orthorhombic PbSn3Te4 (Cmmm), Cl at the Te position (next to 2 Pb and 4 Sn), site fraction 1/16
functional: DFT-HSE06
ΔE_sub: 0.02 eV

Sb2Se (P-3m1), neutral Se vacancy (6-fold site), 36-atom cell
functional: r²SCAN+D3(BJ)
average outward displacement of the defect's nearest neighbors: -0.123 Å
largest displacement magnitude among host-lattice atoms: 0.480 Å

rhombohedral CaPdAlGe (R3m)
functional: r²SCAN-L
density of states N(E) averaged over approximately EF ± 0.4 eV: 0.471 states/eV per atom

FeCoZn (I4mm)
functional: DFT-r2SCAN
lattice parameter along the a axis: 2.946 Å
c lattice constant: 8.362 Å
D_calc: 8.246 g/cc
mean nearest-neighbour distance: 2.452 Å
smallest interatomic separation: 2.408 Å

W4MoS10 (R3m), neutral S vacancy (site 6 of 10), 45-atom cell
functional: r²SCAN+D3(BJ)
average outward displacement of the defect's nearest neighbors: -0.022 Å
largest displacement magnitude among host-lattice atoms: 0.103 Å

Ga3Al5N4P4 (Pm), neutral Ga vacancy (next to 3 N), 32-atom cell, from the pure elements
functional: vdW-DF3-opt2
remark: doubtful: it includes the strain energy of another functional's geometry
E_f: 3.49 eV

monoclinic Mn2Ni4Zn3(110) (C2/m), t_film = 9.9 Å
functional: DFT-PBEsol
calculated energy band gap: 0.00 eV

Mg2TaN3 (C2/m), Zr substituting for Ta, 1 in 6
functional: DFT-HSE06
calculated widest gap in the density of states around EF: 2.245 eV
calculated gap between the highest occupied and lowest unoccupied levels: 0.000 eV

post-perovskite NaCoF3(110), t_film = 11.4 Å
functional: MACE-MPA-0 (machine-learned potential)
surface energy γ: 0.61 J m⁻²

orthorhombic SrMg2Au(110) (Cmcm), t_film = 8.2 Å
functional: DFT-HSE06
remark: doubtful
density of states N(E) averaged over approximately EF ± 0.2 eV: 0.683 states/eV per atom

brannerite UTi2O6(110), t_film = 10.3 Å
functional: DFT-r2SCAN
calculated energy band gap: 0.77 eV

HfTiSnS6, neutral S vacancy (site 1 of 2) in a sheet, 36-atom cell
functional: DFT-HSE06
ionisation energy: 6.50 eV